DFT results

We ran LAK on r²SCAN geometries on a Ga atom (bonded to 4 O at 1.87 to 1.93 Å) in amorphous InGaZnO₄ quenched at 270 K/ps (defect-free, quenched sample 8) (remark: such values missed their lab check; a learned potential made the glass) and found that its ⁷¹Ga quadrupole coupling constant (C_Q) is -24.2 MHz.